With DFT-r2SCAN, we obtain for Sc4As3P in Cmmm an ε2^inter(0.5 eV) of 3.4, an ε2^inter(0.75 eV) of 0.61, an ε2^inter(1 eV) of 4.1, an ε2^inter(1.25 eV) of 16, an ε2^inter(1.5 eV) of 16 and an ε2^inter(2 eV) of 14.